Calculated properties

Compound, Case, Theory, Remark, Result
rutile TiO2 with 2 Sc_Ti and 1 V_O per 12-f.u. cell, "lowest-energy config. found, stress = 0, SG Pm, ideal rutile axes a ≤ b", DFT-LDA, not checked against measurements; the rutile cell can't hold a distortion that may lower it; undoped rutile TiO2 comes out much too soft; includes local shifts around the defects, average polar displacement of Ti along a 0.029 Å; mean polar off-centring of titanium along the b axis 0.029 Å; site-averaged Ti polar displacement δc 0.006 Å
Ba-doped SrTiO3 perovskite (1 Ba replacing Sr per 4 f.u.), "(001) film at -3% biaxial strain, space group Cmm2, pseudocubic axes a ≤ b", DFT (PBEsol), not checked against measurements; for one orientation of the dopants; omits the quantum motion that keeps real SrTiO3 non-polar; includes local shifts around the defects, average polar displacement of Ti along a 0.000 Å; mean polar off-centring of titanium along the b axis 0.000 Å; site-averaged Ti polar displacement δc 0.184 Å
anatase TiO2 supercell of 8 formula units with 1 Mg and 2 Sb substituting for Ti, "most favorable arrangement found, P2 symmetry, no external stress, a ≤ b in the ideal anatase frame", DFT-LDA, not checked against measurements; includes local shifts around the defects, average polar displacement of Ti along a 0.010 Å; mean polar off-centring of titanium along the b axis 0.010 Å; site-averaged Ti polar displacement δc 0.000 Å; ionic polarisation using formal charges 1.3 μC/cm²
Ca-doped SrTiO3 perovskite (6 Ca replacing Sr per 8 f.u.), "one quasi-random atomic arrangement, vanishing stress tensor, symmetry P42mc, pseudo-cubic axes a, b, c from shortest to longest", DFT (PBEsol), not checked against measurements; the perovskite cell's tilts and polarity may come from its cation order; omits the quantum motion that keeps real SrTiO3 non-polar; includes local shifts around the defects, average polar displacement of Ti along a 0.000 Å; mean polar off-centring of titanium along the b axis 0.000 Å; site-averaged Ti polar displacement δc 0.142 Å
anatase TiO2 with 2 Y for Ti and 1 O vacancy in 16 formula units, "lowest arrangement found, stress-free, space group P1, the ideal anatase cell's axes a ≤ b", r2SCAN+rVV10, not checked against measurements; the anatase cell is probably only metastable; functionals disagree on whether it's polar; includes local shifts around the defects, average polar displacement of Ti along a 0.007 Å; mean polar off-centring of titanium along the b axis 0.009 Å; site-averaged Ti polar displacement δc 0.012 Å
anatase TiO2 supercell of 8 formula units with 1 Mg and 2 Ta substituting for Ti, "energetically most favorable arrangement found, no external stress, Cm space group, axes of the anatase parent cell with a ≤ b", DFT-LDA, not checked against measurements; includes local shifts around the defects, average polar displacement of Ti along a 0.000 Å; mean polar off-centring of titanium along the b axis 0.012 Å; site-averaged Ti polar displacement δc 0.028 Å; ionic polarisation using formal charges 2.5 μC/cm²
rutile TiO2 with 4 Al_Ti and 2 V_O per 8-f.u. cell, "most stable configuration found, cell and ions fully relaxed, P1 symmetry, ideal rutile axes (a ≤ b)", DFT (PBEsol), not checked against measurements; the rutile cell is probably only metastable; undoped rutile TiO2 comes out much too soft; includes local shifts around the defects, average polar displacement of Ti along a 0.054 Å; mean polar off-centring of titanium along the b axis 0.077 Å; site-averaged Ti polar displacement δc 0.070 Å; ionic polarisation using formal charges 10.6 μC/cm²
a (111) superlattice of perovskite SrTiO3 and CaHfO3, "1 and 1 cation planes in turn, stress-free, space group Pc, pseudocubic axes a ≤ b ≤ c", r2SCAN+rVV10, not checked against measurements; omits the quantum motion that keeps real SrTiO3 non-polar, average polar displacement of Ti along a 0.002 Å; mean polar off-centring of titanium along the b axis 0.007 Å; site-averaged Ti polar displacement δc 0.007 Å